DFT results

| Formula | Space group | System | Functional | Remark | Result |
|---|---|---|---|---|---|
| Co3Pt | Pm-3m | 15 GPa | SevenNet-l3i5 (machine-learned potential) | - | lowest optical phonon at the zone centre (negative if imaginary) 36.58 cm⁻¹ |
| PbSi4C5 | R3m | -0.5% uniaxial strain along [0001] | PBE | - | lattice constant a 3.221 Å; lattice constant c 39.77 Å; density 5.292 g/cm³; mean distance to the nearest neighbour 1.908 Å; shortest distance from Si to its first shell of neighbours 1.831 Å; longest distance from Si to its first shell of neighbours 1.958 Å |
| Li6NbAsO8 | P2 | - | RPBE | doubtful | hole mass (harmonic mean over directions) 1.892 m_e |
| Sn3STe2 | P-3m1 | - | WC | - | shear modulus (Hill average) 30.99 GPa; Young's modulus (Hill average) 77.70 GPa; elastic constant C11 93.19 GPa; elastic constant C12 26.94 GPa; elastic constant C13 40.29 GPa; elastic constant C33 72.16 GPa |
| In2BAs3 | P3m1 | - | r²SCAN | - | volume 23.6 Å³/atom |
| Sr2HfMnO6 | I4/m | - | PBEsol | - | volume 12.2 Å³/atom |
| Na5LiS6 | Amm2 | 2 GPa | PET-OMat-S+D3(BJ) (machine-learned potential) | - | lowest optical phonon at the zone centre (negative if imaginary) 20.22 cm⁻¹ |
| lithium niobate-type zinc metagermanate | - | - | PBE | - | hole mass (harmonic mean over directions) 2.704 m_e |
| CoFePt2Ni4 | Pmmm | - | LDA | - | density of states within about 0.2 eV of the Fermi level 1.350 states/eV per atom; spin polarisation near the Fermi level -58.71 %; largest spin moment on one atom 2.705 μB |
| Mg2HgSeTe2 | I-4m2 | biaxial ε∥ = +2.4%, (001) plane | PBEsol | - | lowest optical phonon at the zone centre (negative if imaginary) 30.53 cm⁻¹ |
| VGeO4 | Cmmm | on the lattice of MnGeO4 | revPBE | - | theoretical band gap 0.00 eV |
| FePtNi6 | Pmm2 | - | PET-OMat-S (machine-learned potential) | - | lowest optical phonon at the zone centre (negative if imaginary) 116.7 cm⁻¹ |